Simulation summary

With LAK on r2SCAN geometries, we obtain for a Zn atom (bonded to 5 O; 2.81 Å from the defect) at an O vacancy holding two H (charge 0; as two H on metals; the missing O was bonded to 3 In and 1 Zn; nearest metals Zn at 1.9 Å, In at 2.2 Å, In at 2.2 Å, In at 2.3 Å and Zn at 3.0 Å) in InGaZnO$_4$ (amorphous) (remark: such values missed their lab check; a learned potential made the glass) a ⁶⁷Zn C_Q of 24.2 MHz.